1. MoS2, sheet, two layers, parallel, S over S: rev-vdW-DF2 ionization potential 5.90 eV
2. Sb2Se2Te, two-dimensional structure: DFT (LDA) (remark: doubtful) ionization potential 5.19 eV
3. CdI2, two-dimensional structure, bilayer, 0° twist, I atop I: DFT (LDA) ionization potential 6.31 eV
4. MoSSe, two-dimensional structure, bilayer, one layer rotated by 180°, Se directly above S: DFT-PBE (remark: doubtful) ionization potential 6.01 eV
5. Zn2AsBr, two-dimensional structure, 180°-twisted bilayer, Br-on-Br stacking: r2SCAN+rVV10 (remark: doubtful) ionization potential 4.39 eV
6. WTe2, sheet: DFT-PBEsol ionization potential 4.70 eV
7. PtTe2, two-dimensional structure: DFT-r2SCAN ionization potential 4.90 eV
8. BiSbSe2Te, two-dimensional structure, bilayer, one layer rotated by 180°, Se directly above Sb: r2SCAN+D3(BJ) ionization potential 5.43 eV